LDA gives cubic Zn7Al (space group Fm-3m) an electronic DOS in a window of about ±0.2 eV centered on the Fermi energy of 0.279 states/eV per atom.
r2SCAN gives cubic silicon monoselenide (SiSe) (space group F-43m) an electronic DOS in a window of about ±0.2 eV centered on the Fermi energy of 0.384 states/eV per atom and an average Fermi velocity of 5.804 10⁵ m/s.
PBEsol predicts that monoclinic CoPtPd2Si4 (space group Pm) has an electronic DOS in a window of about ±0.2 eV centered on the Fermi energy of 0.277 states/eV per atom.
OFR2 gives orthorhombic MnFe4PdNi2 (space group Pmmm) an electronic DOS in a window of about ±0.2 eV centered on the Fermi energy of 0.614 states/eV per atom, a spin polarization near the Fermi level of -48.39 % and a max. atomic spin moment m_s of 3.435 μB.
PBEsol+SOC predicts that hexagonal PuNi5 (space group P6/mmm) (remark: doubtful) has an electronic DOS in a window of about ±0.2 eV centered on the Fermi energy of 2.381 states/eV per atom, a max. atomic spin moment m_s of 0.264 μB and a maximum magnitude of the site-projected orbital moment of 0.845 μB.
PBEsol+SOC predicts that AuCu3-type UIn3 (remark: not the ground state) has an electronic DOS in a window of about ±0.2 eV centered on the Fermi energy of 1.653 states/eV per atom, a max. atomic spin moment m_s of 1.957 μB and a maximum magnitude of the site-projected orbital moment of 2.667 μB. In experiments on it, the ordered moment is 1 μB (AuCu3 type, for U, neutron diffraction or Mössbauer).
OFR2 predicts that tetragonal RhPdNi2Ge2 (space group P4mm) has an electronic DOS in a window of about ±0.2 eV centered on the Fermi energy of 0.401 states/eV per atom.
MS1 gives trigonal V4Mo3Ru2 (space group P-3m1) (P = 8 GPa) an electronic DOS in a window of about ±0.2 eV centered on the Fermi energy of 0.634 states/eV per atom.
r²SCAN+rVV10 predicts that 1T-platinum diselenide (space group P-3m1) (-0.5% [11-20] uniaxial strain) has an electronic DOS in a window of about ±0.2 eV centered on the Fermi energy of 0.151 states/eV per atom and an average Fermi velocity of 3.425 10⁵ m/s.
AM05 predicts that tetragonal CoFe3Ni4 (space group P4/mmm) (applied [100]–[001] shear of +3%) has an electronic DOS in a window of about ±0.2 eV centered on the Fermi energy of 0.772 states/eV per atom, a spin polarization near the Fermi level of -45.81 % and a max. atomic spin moment m_s of 2.479 μB.
HISS+SOC predicts that BaZnCd6 (space group P4/mmm) has an electronic DOS in a window of about ±0.2 eV centered on the Fermi energy of 0.418 states/eV per atom.
LDA predicts that rhombohedral Ta4SiC5 (space group R3m) has an electronic DOS in a window of about ±0.2 eV centered on the Fermi energy of 0.569 states/eV per atom.
rSCAN predicts that tetragonal Pt4CuAl5 (space group P4/mmm) has an electronic DOS in a window of about ±0.2 eV centered on the Fermi energy of 0.268 states/eV per atom.
r2SCAN predicts that orthorhombic Nb2Ni (space group Fmmm) (lattice fixed to that of Nb2Pd) has an electronic DOS in a window of about ±0.2 eV centered on the Fermi energy of 0.917 states/eV per atom and an average Fermi velocity of 4.174 10⁵ m/s.
BEEF-vdW gives orthorhombic FeMn (space group Pmma) (remark: doubtful) an electronic DOS in a window of about ±0.2 eV centered on the Fermi energy of 1.275 states/eV per atom and an average Fermi velocity of 2.908 10⁵ m/s.
PBEsol predicts that orthorhombic Ru3Ga2B2 (space group Cmmm) (lattice fixed to that of Ru3Al2B2) has an electronic DOS in a window of about ±0.2 eV centered on the Fermi energy of 0.452 states/eV per atom, a G_Hill of 73.35 GPa, a Young's modulus (Voigt–Reuss–Hill average) of 201.4 GPa, a Voigt-Reuss-Hill Poisson ratio ν_VRH of 0.373, a polycrystalline P-wave velocity of 6.030 km s⁻¹ and a speed of sound (shear waves, polycrystal) of 2.712 km s⁻¹.
HSE06 predicts that CaCuAl4Ge2 (space group R-3m) has an electronic DOS in a window of about ±0.2 eV centered on the Fermi energy of 0.157 states/eV per atom.
HSE06 predicts that trigonal TaSiGe (space group P3112) (-2.4% [0001] uniaxial strain) has an electronic DOS in a window of about ±0.2 eV centered on the Fermi energy of 0.273 states/eV per atom, a strain energy of 13.19 meV per atom and a uniaxial stress σ (positive in tension) of -11.93 GPa.
BEEF-vdW gives monoclinic Zr2Nb2Ge3 (space group C2/m) ((001)-plane biaxial strain: +2.25%) an electronic DOS in a window of about ±0.2 eV centered on the Fermi energy of 0.463 states/eV per atom.
LDA gives trigonal ZrVMo2N4 (space group P3m1) an electronic DOS in a window of about ±0.2 eV centered on the Fermi energy of 0.471 states/eV per atom.
r²SCAN+SOC predicts that Ta6Sn2As (space group P-62m) has an electronic DOS in a window of about ±0.2 eV centered on the Fermi energy of 0.647 states/eV per atom.
HSE06 predicts that tetragonal CeRu2As2 (space group I4/mmm) has an electronic DOS in a window of about ±0.2 eV centered on the Fermi energy of 0.292 states/eV per atom, a spin polarization near the Fermi level of 0.20 % and a max. atomic spin moment m_s of 0.953 μB.
PBEsol predicts that rhombohedral Sc2SiO (space group R-3m) has an electronic DOS in a window of about ±0.2 eV centered on the Fermi energy of 0.455 states/eV per atom and an average Fermi velocity of 4.500 10⁵ m/s.
PBEsol predicts that Ba2PtCuSb2 (space group P-6m2) has an electronic DOS in a window of about ±0.2 eV centered on the Fermi energy of 0.456 states/eV per atom, a G_Hill of 27.72 GPa, a Young's modulus (Voigt–Reuss–Hill average) of 71.69 GPa, an elastic tensor component C11 of 115.9 GPa, an elastic tensor component C12 of 64.71 GPa and an elastic tensor component C13 of 28.59 GPa.
PBEsol gives tetragonal Hf2IrPtCu2Al2 (space group P-4m2) an electronic DOS in a window of about ±0.2 eV centered on the Fermi energy of 0.494 states/eV per atom.
r²SCAN-L gives Ti2MoGe2Si4 (space group C222) (-1.5% biaxial strain in the (100) plane) an electronic DOS in a window of about ±0.2 eV centered on the Fermi energy of 0.286 states/eV per atom.
vdW-DF-C09 gives Rh2CoSe6 (space group C2/m) an electronic DOS in a window of about ±0.2 eV centered on the Fermi energy of 0.298 states/eV per atom.
WC predicts that cubic Ti3Ru (space group Fm-3m) has an electronic DOS in a window of about ±0.2 eV centered on the Fermi energy of 1.445 states/eV per atom, an average Fermi velocity of 2.948 10⁵ m/s, a spin polarization near the Fermi level of -13.41 % and a max. atomic spin moment m_s of 0.895 μB.
HSE12s gives bismuth-I (+1.5% [11-20] uniaxial strain) (remark: doubtful: the k-mesh, or the interpolation on it, may be too coarse) an electronic DOS in a window of about ±0.2 eV centered on the Fermi energy of 0.050 states/eV per atom.
r2SCAN gives monoclinic PtAgRu6 (space group P2/m) an electronic DOS in a window of about ±0.2 eV centered on the Fermi energy of 0.898 states/eV per atom, a G_Hill of 143.9 GPa, a Young's modulus (Voigt–Reuss–Hill average) of 367.1 GPa, a Voigt-Reuss-Hill Poisson ratio ν_VRH of 0.275, a polycrystalline P-wave velocity of 5.902 km s⁻¹ and a speed of sound (shear waves, polycrystal) of 3.288 km s⁻¹.
rMS-RPBEl predicts that tetragonal PdNiInSn (space group P4mm) has an electronic DOS in a window of about ±0.2 eV centered on the Fermi energy of 0.380 states/eV per atom and an average Fermi velocity of 6.569 10⁵ m/s.
PBEsol predicts that In2Ga2SeTe3 (space group R3m) (-3.6% biaxial strain in the (0001) plane, other dimensions held) (remark: doubtful) has an electronic DOS in a window of about ±0.2 eV centered on the Fermi energy of 0.357 states/eV per atom and a strain energy of 25.98 meV per atom.